Simulation summary

AgCdZnGaS4 (I-4) by r2SCAN+rVV10 => ρ 4.65 g/cm^3, energy above the lowest-energy combination of other phases 2 meV atom⁻¹, cohesive energy (E_coh) 3.44 eV atom⁻¹
tetragonal Ta8Rh (I4/mmm) by r2SCAN => computed Eg 0.00 eV
monoclinic Ni19Ge12 (C2) by r2SCAN => modulus of rigidity 62 GPa, E-modulus 166 GPa
Cs2Ag2TiS4 (P42/mcm), (001) surface by r2SCAN (remark: may be polar) => γ_surf 0.85 J/m²
tetragonal ScZrN2 (110) surface (P4/mmm) by RPBE => H2O adsorption energy (RPBE) -0.32 eV
orthorhombic Au6CdIn (100) surface (Amm2), sites: 1 by RPA, on RPBE's structures => hydrogen adsorption energy in the random phase approximation 0.36 eV, oxygen adsorption energy in the random phase approximation 1.94 eV, RPA adsorption energy difference ΔE_H* − ΔE_O* -1.58 eV
trigonal Mg2CdO3 (P-3m1) by G0W0 from r2SCAN => computed smallest vertical QP gap minus fundamental QP gap (G₀W₀ without e–h interaction) 0.13 eV
orthorhombic MgGa2SiN4 (Pmn2_1) by PBEsol => E_form -0.93 eV atom⁻¹
triclinic Pb4Zr3TiO12 (P1) by HSE06 => cell volume per atom 14.1 A^3/atom
tetragonal K2HgSnSe4 (I-42m) by HSE06 => computed minimum direct band gap 2.47 eV
tetragonal MnNi7As2 (I4/mmm) by r2SCAN => B0 169 GPa
monoclinic Ru2Ir3 (311) surface (C2/c) by r2SCAN => γ_surf 2.89 J/m²